According to PBEsol, the (010) surface plane of CoNiB [No. 46] (film 7.4 angstroms in thickness) has a net magnetization of 0.24 μ_B/atom.
According to PBE, MgNiF<sub>4</sub> [No. 65] has a net magnetization of 0.33 μ_B/atom.